First-principles data

MnCdSe2 [P-6m2], 4 + 4 superlattice; DFT-PBEsol (remark: not the ground state); density 6.690 g/cm3; average nearest-neighbour interatomic distance 2.695 Å; lattice parameter a 3.883 Å; unit-cell parameter c 24.74 Å; mean bond length at the Cd site for 6-fold coordination 2.817 Å; mean bond length at the Mn site for 6-fold coordination 2.636 Å
Ca₄CdSnPb [No. 160], 1 + 1 superlattice; DFT-r2SCAN; density 4.462 g/cm3; average nearest-neighbour interatomic distance 3.279 Å; lattice parameter a 5.404 Å; unit-cell parameter c 26.42 Å; mean bond length at the Sn site for 8-fold coordination 3.297 Å; mean bond length at the Pb site for 8-fold coordination 3.318 Å
TaNb2In [P2/c], 2 + 2 superlattice; DFT-r2SCAN; density 10.21 g/cm3; average nearest-neighbour interatomic distance 2.811 Å; lattice parameter a 5.588 Å; cell length b 10.84 Å; unit-cell parameter c 9.342 Å; ∠(a, c) of the conventional cell 123.9 degrees
YbPdPtPb [P4/mmm], 1 + 1 superlattice; DFT-r2SCAN (remark: doubtful: two programs disagree under PBEsol); density 14.45 g/cm3; average nearest-neighbour interatomic distance 2.874 Å; unit-cell parameter c 8.395 Å; mean bond length at the Pd site for 12-fold coordination 2.900 Å; mean bond length at the Pb site for 12-fold coordination 3.162 Å
Hf₄InGaC₂ [No. 166], 2 + 2 superlattice; DFT-r2SCAN; density 11.36 g/cm3; average nearest-neighbour interatomic distance 2.456 Å; lattice parameter a 3.297 Å; unit-cell parameter c 85.95 Å; mean bond length at the Ga site for 12-fold coordination 3.107 Å; mean bond length at the In site for 12-fold coordination 3.213 Å